First-principles data

## Fe2BaSi [P63/mmc, hexagonal]
r2SCAN results
remark: doubtful
elastic stiffness coefficient c44: 11.43 GPa
ν (Hill average): 0.289

## SnBa4H10 [I4/m, tetragonal]
PET-MAD-S 1.6 (machine-learned potential) results
elastic stiffness coefficient c44: 22.76 GPa
ν (Hill average): 0.205
polycrystalline longitudinal sound velocity: 3.726 km s⁻¹
aggregate shear-wave velocity VS: 2.270 km s⁻¹
elastic Debye temperature θD: 280.7 K

## Zn2TlCsSb2 [P-3m1, trigonal]
MACE-MPA-0 (machine-learned potential) results
elastic stiffness coefficient c44: 11.79 GPa
ν (Hill average): 0.273
polycrystalline longitudinal sound velocity: 2.772 km s⁻¹
aggregate shear-wave velocity VS: 1.548 km s⁻¹
elastic Debye temperature θD: 158.4 K

## Ru5Mo3 [P4/mmm], on the lattice of W5Mo3
SevenNet-l3i5 (machine-learned potential) results
elastic stiffness coefficient c44: 47.61 GPa
ν (Hill average): 0.394
polycrystalline longitudinal sound velocity: 4.582 km s⁻¹
aggregate shear-wave velocity VS: 1.919 km s⁻¹
elastic Debye temperature θD: 256.1 K

## Ga2Ir4VMg [P4/mmm, tetragonal]
MACE-MPA-0 (machine-learned potential) results
elastic stiffness coefficient c44: 118.9 GPa
ν (Hill average): 0.385
polycrystalline longitudinal sound velocity: 4.529 km s⁻¹
aggregate shear-wave velocity VS: 1.960 km s⁻¹
elastic Debye temperature θD: 272.2 K

## Cd5Ni2Zr [I4/mmm, tetragonal]
MACE-MPA-0 (machine-learned potential) results
elastic stiffness coefficient c44: 33.61 GPa
ν (Hill average): 0.349
polycrystalline longitudinal sound velocity: 3.659 km s⁻¹
aggregate shear-wave velocity VS: 1.761 km s⁻¹
elastic Debye temperature θD: 222.5 K

## Re3Si [Fm-3m]
r2SCAN results
elastic stiffness coefficient c44: 69.69 GPa
ν (Hill average): 0.411
polycrystalline longitudinal sound velocity: 4.936 km s⁻¹
aggregate shear-wave velocity VS: 1.922 km s⁻¹
elastic Debye temperature θD: 269.0 K

## Fe2Mo3 [P4/mmm, tetragonal]
SevenNet-l3i5 (machine-learned potential) results
elastic stiffness coefficient c44: 71.84 GPa
ν (Hill average): 0.393
polycrystalline longitudinal sound velocity: 5.264 km s⁻¹
aggregate shear-wave velocity VS: 2.210 km s⁻¹
elastic Debye temperature θD: 310.6 K

## Ta2Ag9Ni [P4/mmm], on the lattice of Ta2Pt9Ni
SevenNet-0 (machine-learned potential) results
elastic stiffness coefficient c44: 54.35 GPa
ν (Hill average): 0.419

## Np2Pt2Sn [P4/mbm]
MACE-MPA-0 (machine-learned potential) results
elastic stiffness coefficient c44: 36.04 GPa
ν (Hill average): 0.368
polycrystalline longitudinal sound velocity: 3.215 km s⁻¹
aggregate shear-wave velocity VS: 1.470 km s⁻¹
elastic Debye temperature θD: 174.8 K

## Cd2ZnTi [P4/mmm, tetragonal], on the lattice of TiZnIn2
HSE06 results
remark: doubtful: differences from other cells or methods may come from unequal k-meshes, smearings or other settings
elastic stiffness coefficient c44: 55.69 GPa

## CsCl-type CdLa [Pm-3m]
r2SCAN results
elastic stiffness coefficient c44: 32.39 GPa
ν (Hill average): 0.317
polycrystalline longitudinal sound velocity: 3.238 km s⁻¹
aggregate shear-wave velocity VS: 1.676 km s⁻¹
elastic Debye temperature θD: 179.0 K

## CdIn2SrCl6 [R3, rhombohedral], on the lattice of CaIn2CdCl6
PET-OMAD-S (machine-learned potential) results
elastic stiffness coefficient c44: 7.70 GPa
ν (Hill average): 0.433
polycrystalline longitudinal sound velocity: 3.010 km s⁻¹
aggregate shear-wave velocity VS: 1.036 km s⁻¹
elastic Debye temperature θD: 115.7 K

## VTiZr2S8 [P-3m1, trigonal]
SevenNet-0+D3(BJ) (machine-learned potential) results
elastic stiffness coefficient c44: 10.51 GPa
ν (Hill average): 0.263

## PdNiBaP4 [I-4m2, tetragonal]
SevenNet-l3i5 (machine-learned potential) results
elastic stiffness coefficient c44: 34.21 GPa
ν (Hill average): 0.359
polycrystalline longitudinal sound velocity: 5.112 km s⁻¹
aggregate shear-wave velocity VS: 2.395 km s⁻¹
elastic Debye temperature θD: 302.1 K

## Pt3Co3Fe [R3m, rhombohedral]
EAM (force field) results
elastic stiffness coefficient c44: 53.37 GPa
ν (Hill average): 0.369
polycrystalline longitudinal sound velocity: 4.308 km s⁻¹
aggregate shear-wave velocity VS: 1.962 km s⁻¹
elastic Debye temperature θD: 282.4 K

## Cd6ZnBa [P4/mmm, tetragonal]
PET-MAD-S 1.6 (machine-learned potential) results
elastic stiffness coefficient c44: 8.67 GPa
ν (Hill average): 0.373
polycrystalline longitudinal sound velocity: 2.807 km s⁻¹
aggregate shear-wave velocity VS: 1.264 km s⁻¹
elastic Debye temperature θD: 144.0 K

## Ga2Ir2Fe2VZr [P-4m2, tetragonal]
MACE-MPA-0 (machine-learned potential) results
elastic stiffness coefficient c44: 87.41 GPa
ν (Hill average): 0.356
polycrystalline longitudinal sound velocity: 4.734 km s⁻¹
aggregate shear-wave velocity VS: 2.241 km s⁻¹
elastic Debye temperature θD: 309.7 K

## Al4GaN2As3 [I-4m2, tetragonal]
MACE-MPA-0 (machine-learned potential) results
remark: doubtful: it relaxed to a cell whose proportions differ from the given one's by over 8%
elastic stiffness coefficient c44: 50.80 GPa
ν (Hill average): 0.335
theoretical Vickers hardness (Hv, empirical model): 5.336 GPa
polycrystalline longitudinal sound velocity: 5.920 km s⁻¹
aggregate shear-wave velocity VS: 2.953 km s⁻¹
elastic Debye temperature θD: 378.9 K

## Fe5Eu [P6/mmm, hexagonal]
PET-OMat-S (machine-learned potential) results
elastic stiffness coefficient c44: 58.84 GPa
ν (Hill average): 0.280
polycrystalline longitudinal sound velocity: 4.434 km s⁻¹
aggregate shear-wave velocity VS: 2.450 km s⁻¹
elastic Debye temperature θD: 329.6 K

## CS2 [Pa-3]
rev-vdW-DF2 results
elastic stiffness coefficient c44: 3.96 GPa
ν (Hill average): 0.300

## InGa3As3Bi [R3m]
MACE-MPA-0 (machine-learned potential) results
elastic stiffness coefficient c44: 11.57 GPa
ν (Hill average): 0.351
polycrystalline longitudinal sound velocity: 3.241 km s⁻¹
aggregate shear-wave velocity VS: 1.552 km s⁻¹
elastic Debye temperature θD: 172.9 K

## PtRu7 [P-6m2, hexagonal]
MACE-MPA-0 (machine-learned potential) results
elastic stiffness coefficient c44: 149.0 GPa
ν (Hill average): 0.266
polycrystalline longitudinal sound velocity: 6.569 km s⁻¹
aggregate shear-wave velocity VS: 3.712 km s⁻¹
elastic Debye temperature θD: 509.1 K

## PdZr6Se2 [P-62m, hexagonal]
PET-OMat-S (machine-learned potential) results
elastic stiffness coefficient c44: 58.68 GPa
ν (Hill average): 0.302
polycrystalline longitudinal sound velocity: 4.934 km s⁻¹
aggregate shear-wave velocity VS: 2.627 km s⁻¹
elastic Debye temperature θD: 320.5 K

## Pd2CoMo [P4/mmm, tetragonal]
MACE-MPA-0 (machine-learned potential) results
elastic stiffness coefficient c44: 110.2 GPa
ν (Hill average): 0.286
polycrystalline longitudinal sound velocity: 5.688 km s⁻¹
aggregate shear-wave velocity VS: 3.112 km s⁻¹
elastic Debye temperature θD: 428.0 K

## CaBaAsBr [R-3m, rhombohedral]
SevenNet-0 (machine-learned potential) results
elastic stiffness coefficient c44: 16.28 GPa
ν (Hill average): 0.308
polycrystalline longitudinal sound velocity: 3.307 km s⁻¹
aggregate shear-wave velocity VS: 1.742 km s⁻¹
elastic Debye temperature θD: 176.1 K

## Ti5MnRh4 [P4/mmm]
PET-OMat-S (machine-learned potential) results
elastic stiffness coefficient c44: 57.37 GPa
ν (Hill average): 0.364
polycrystalline longitudinal sound velocity: 5.610 km s⁻¹
aggregate shear-wave velocity VS: 2.590 km s⁻¹
elastic Debye temperature θD: 355.5 K

## Ga2CoIr2FeMn2 [P-4m2, tetragonal]
MACE-MPA-0 (machine-learned potential) results
elastic stiffness coefficient c44: 126.1 GPa
ν (Hill average): 0.323
polycrystalline longitudinal sound velocity: 4.947 km s⁻¹
aggregate shear-wave velocity VS: 2.530 km s⁻¹
elastic Debye temperature θD: 356.6 K

## Hg5Be3S7Se [P3m1, trigonal]
PET-OMat-S (machine-learned potential) results
elastic stiffness coefficient c44: 18.68 GPa
ν (Hill average): 0.361
polycrystalline longitudinal sound velocity: 3.541 km s⁻¹
aggregate shear-wave velocity VS: 1.651 km s⁻¹
elastic Debye temperature θD: 196.7 K

## Pt3Ta [I4/mmm, tetragonal]
MACE-MPA-0 (machine-learned potential) results
elastic stiffness coefficient c44: 130.2 GPa
ν (Hill average): 0.335
polycrystalline longitudinal sound velocity: 4.622 km s⁻¹
aggregate shear-wave velocity VS: 2.301 km s⁻¹
elastic Debye temperature θD: 305.9 K

## KTlZn2P2 [P-3m1]
PET-OMat-S (machine-learned potential) results
elastic stiffness coefficient c44: 15.61 GPa
ν (Hill average): 0.236
polycrystalline longitudinal sound velocity: 3.770 km s⁻¹
aggregate shear-wave velocity VS: 2.216 km s⁻¹
elastic Debye temperature θD: 251.0 K

## Cu4Pt3Ta3 [P3m1, trigonal]
MACE-MPA-0 (machine-learned potential) results
elastic stiffness coefficient c44: 38.66 GPa
ν (Hill average): 0.379
polycrystalline longitudinal sound velocity: 3.977 km s⁻¹
aggregate shear-wave velocity VS: 1.758 km s⁻¹
elastic Debye temperature θD: 238.7 K